Task: estimate the r²SCAN result for a $\mathrm{Si_{Zr}}^{0}$ center in orthorhombic ZrTi$_{2}$SiO$_{8}$ (Cmmm, no. 65) (48-site supercell).
Answer: calculated widest gap near the Fermi level 2.051 eV and calculated gap between filled and empty levels 2.051 eV